First-principles data

Within r2SCAN meta-GGA, the C3≡Si• center with its central Si replaced by P near the polar-face 4H-SiC/SiO2 interface (depth 0.8 Å in the 4H-SiC, SiO2 on Si-face (0001), interface 1) (remark: one site in one model; not checked against measurements) is found to have a passivation reaction energy (negative if exothermic) exchanging atoms with black P and Si (Fermi level at mid-gap of 4H-SiC) of -0.13 eV.